{"formula": "Re", "sg": "P63/mmc", "case": "free-standing 0.45 nm diameter [2-1-10] nanowire, 3 atoms per repeat", "xc": "RPBE on rescaled r2SCAN geometries", "remark": "functionals differ widely on its moments", "DOS at E_F [states/(eV atom)]": 1.40}
{"formula": "NiAl", "sg": "Pm3̄m, No. 221", "case": "random substitution of aluminum by boron, Al-site fraction 12%, overall site fraction 6.1/100", "xc": "r2SCAN on PBEsol geometries", "remark": "many defects may have changed form on relaxing", "DOS at E_F [states/(eV atom)]": 0.37}